amorphous oxide of In and Zn in the atomic ratio 1:2, Zn atom (neighbours O at 1.83, 1.92 and 1.93 Å; nearest metal Zn at 2.78 Å; 2.28 Å from the defect) at an O vacancy (charge +2; the missing O was bonded to 1 In and 3 Zn; nearest metals Zn at 2.3 Å, In at 2.4 Å, Zn at 2.8 Å, Zn at 2.9 Å and Zn at 3.0 Å)
functional: r2SCAN ΔSCF
remark: not checked against measurements; a learned potential made the glass; without the cell's charged background, about 0.2 eV higher per unit of positive charge
core-electron binding energy shift ΔCEBE of Zn 2p from the Zn mean in the defect-free film: 0.89 eV

amorphous-phase InGaZnO4, Zn atom (with a share of the trapped electrons; neighbours O at 1.92, 1.99 and 2.04 Å; nearest metal Zn at 2.47 Å; 1.81 Å from the defect) at an O vacancy with one H 2.7 Å away (charge -1; as H on metal; the missing O was bonded to 1 In and 2 Zn; the metals nearest to the vacant site are Zn at 1.2 Å, Zn at 1.8 Å, In at 2.3 Å, Ga at 2.9 Å and Ga at 2.9 Å)
functional: HSE06 ΔSCF on r2SCAN geometries
remark: not checked against measurements; a learned potential made the glass; metals trap two of the electrons, and in HSE06 such forms are almost never as stable as charge +1; without the cell's charged background, about 0.2 eV higher per unit of positive charge
core-electron binding energy shift ΔCEBE of Zn 2p from the Zn mean in the defect-free film: -0.48 eV